Simulation summary

According to PBEsol, the (100) face of HfZrC (hafnium zirconium carbide) (space group Pmn21, #31) (thickness t = 5.0 Å) (remark: doubtful: it includes the strain energy of another functional's geometry) has a surface energy σ of 2.7 J m-2. According to SevenNet-l3i5 (machine-learned potential), P substituting for O in Ge2N2O (space group Cm) (1 in 6) has a substitution energy of 4.1 eV. At the PBE+D3(BJ) level, I substituting for Te in WSeTe (space group P63mc) (1 in 8) shows a calculated largest eigenvalue gap in the neighborhood of the Fermi level of 0.545 eV and a calculated highest occupied to lowest unoccupied eigenvalue gap of 0.000 eV. At the BLYP level, the (11-20) face of Li2BiNbO6 (lithium bismuth niobium oxide) (space group R-3, #148) (thickness t = 5.3 Å) shows a calculated E_g^dir of 1.085 eV. At the optB88-vdW level, a neutral O monovacancy (next to 1 W) in ordered W0.5Mo0.5O3 (space group P4mm, #99) (supercell size: 32 atoms) (remark: doubtful) shows a net magnetic moment of the simulation cell (spin only) of 0.430 μ_B and a largest local spin magnetic moment μ_spin of 0.051 μ_B. According to HSE06, the (001) surface of RbBiO2 (space group C2/c) (12.6 Å film) has a calculated band gap of 3.1 eV. According to r2SCAN, intermetallic KIn4 (space group I4/mmm, #139) has an electronic density of states near the Fermi level (within about 0.4 eV) of 0.323 states/eV per atom. At the MACE-MPA-0 (machine-learned potential) level, Al2CdSO3 (space group R-3m, #166) shows a volume per atom of 13 Å^3/atom.